Computed values

We ran r2SCAN meta-GGA on an O atom (bonded to 3 In at 2.10 to 2.19 Å) in amorphous indium zinc oxide with an atomic In:Zn ratio of 1:2 (defect-free, quenched sample 6) (remark: such values missed their lab check; a learned potential made the glass) and found that its ¹⁷O quadrupolar coupling constant C_Q is 3.50 MHz and its asymmetry η$_{Q}$ of the quadrupole coupling tensor is 0.75.